## Rh2Pt7 in P-31m, (10-10) surface, 12.4 Å film
r2SCAN results
average nearest-neighbour interatomic distance: 2.669 Å
film thickness t from the outermost nuclear positions: 10.82 Å
min. internuclear distance: 2.569 Å

## (110) HfTe4 surface in P4/mcc, 9.2 Å thick
r2SCAN results
average nearest-neighbour interatomic distance: 2.807 Å
film thickness t from the outermost nuclear positions: 8.736 Å
min. internuclear distance: 2.740 Å

## (100) SrCoRuGe2 surface in I-4m2, 4.1 Å thick
r2SCAN results
average nearest-neighbour interatomic distance: 2.541 Å
film thickness t from the outermost nuclear positions: 2.997 Å
min. internuclear distance: 2.411 Å

## (001) Ba5Sb4 surface in Cmce, 18.0 Å thick
HSE06 results
average nearest-neighbour interatomic distance: 3.331 Å
film thickness t from the outermost nuclear positions: 16.18 Å
min. internuclear distance: 2.855 Å

## Sc5Bi4Se, (001) thin film, ca. 15 Å thick, in the ordered crystal's own setting, outermost Bi sites occupied by Sb
PBEsol results
average nearest-neighbour interatomic distance: 2.831 Å
thickness t measured between outermost atomic centres: 11.64 Å
first-neighbor distance from a substitutional site to the film's host atoms: 2.927 Å

## (11-20) Hf2InC surface in R3m, 6.6 Å thick
r2SCAN results
average nearest-neighbour interatomic distance: 2.367 Å
film thickness t from the outermost nuclear positions: 4.874 Å
min. internuclear distance: 2.107 Å

## (100) Zr8Au surface in I4/mmm, 4.8 Å thick
r2SCAN results
average nearest-neighbour interatomic distance: 2.955 Å
film thickness t from the outermost nuclear positions: 3.066 Å
min. internuclear distance: 2.831 Å

## (11-20) ZnNbF6 surface in P312, 7.5 Å thick
r2SCAN results
average nearest-neighbour interatomic distance: 1.907 Å
film thickness t from the outermost nuclear positions: 8.312 Å
min. internuclear distance: 1.778 Å

## (11-20) AlB2-type ScZn2 surface, 6.4 Å thick
r2SCAN results
average nearest-neighbour interatomic distance: 2.639 Å
film thickness t from the outermost nuclear positions: 4.368 Å
min. internuclear distance: 2.492 Å

## NiCuIn4, (101) film, about 7 Å thick ({111} on the underlying cubic axes), with Al for the outermost In
PBEsol results
average nearest-neighbour interatomic distance: 2.534 Å
thickness t measured between outermost atomic centres: 4.242 Å
first-neighbor distance from a substitutional site to the film's host atoms: 2.460 Å

## (101) Ba3Ti2O6 surface in I4/mmm, 7.8 Å thick
r2SCAN results
average nearest-neighbour interatomic distance: 2.131 Å
film thickness t from the outermost nuclear positions: 7.174 Å
min. internuclear distance: 1.783 Å

## (110) Fe3Co2Pt4Ni surface in Pmm2, 4.3 Å thick
PBEsol results
average nearest-neighbour interatomic distance: 2.476 Å
film thickness t from the outermost nuclear positions: 2.228 Å
min. internuclear distance: 2.385 Å

## SnAsTe3 in R3m, atomically thin sheet, 2 ML
r²SCAN+rVV10 results
average nearest-neighbour interatomic distance: 2.904 Å
thickness t measured between outermost atomic centres: 17.36 Å
average layer-to-layer distance: 10.23 Å

## (001) PdNi4 surface in C2/m, 10.6 Å thick
PBEsol results
average nearest-neighbour interatomic distance: 2.428 Å
film thickness t from the outermost nuclear positions: 9.457 Å
min. internuclear distance: 2.408 Å

## (100) Co5Ag3 surface in Imm2, 6.6 Å thick
PBEsol results
average nearest-neighbour interatomic distance: 2.397 Å
film thickness t from the outermost nuclear positions: 5.731 Å
min. internuclear distance: 2.254 Å

## (100) Cd5SSe4 surface in I-4, 9.5 Å thick
HSE06 results
average nearest-neighbour interatomic distance: 2.515 Å
film thickness t from the outermost nuclear positions: 9.423 Å
min. internuclear distance: 2.366 Å

## (11-20) Ti4AuAsN2 surface in P-6m2, 7.7 Å thick
r2SCAN results
average nearest-neighbour interatomic distance: 2.183 Å
film thickness t from the outermost nuclear positions: 6.967 Å
min. internuclear distance: 1.939 Å

## (010) LaY4P5 surface in Immm, 11.4 Å thick
r2SCAN results
average nearest-neighbour interatomic distance: 2.829 Å
film thickness t from the outermost nuclear positions: 8.931 Å
min. internuclear distance: 2.756 Å

## (010) TiSi2-type TiGe2 surface, 10.7 Å thick
r2SCAN results
average nearest-neighbour interatomic distance: 2.604 Å
film thickness t from the outermost nuclear positions: 9.857 Å
min. internuclear distance: 2.553 Å

## (11-20) BaRhO6I surface in P312, 5.2 Å thick
r2SCAN results
average nearest-neighbour interatomic distance: 1.916 Å
film thickness t from the outermost nuclear positions: 4.214 Å
min. internuclear distance: 1.775 Å

## (100) MgZn2Al2 surface in I4/mmm, 5.8 Å thick
r2SCAN results
average nearest-neighbour interatomic distance: 2.538 Å
film thickness t from the outermost nuclear positions: 3.809 Å
min. internuclear distance: 2.377 Å

## (010) AgZnGaSe3 surface in Cm, 10.0 Å thick
HSE06 results
average nearest-neighbour interatomic distance: 2.428 Å
film thickness t from the outermost nuclear positions: 8.903 Å
min. internuclear distance: 2.325 Å

## (100) MgHfZn surface in P4/nmm, 4.8 Å thick
r2SCAN results
average nearest-neighbour interatomic distance: 2.812 Å
film thickness t from the outermost nuclear positions: 3.284 Å
min. internuclear distance: 2.776 Å

## (11-20) CoPt3Cu3 surface in R3m, 6.6 Å thick
PBEsol results
average nearest-neighbour interatomic distance: 2.473 Å
film thickness t from the outermost nuclear positions: 5.421 Å
min. internuclear distance: 2.211 Å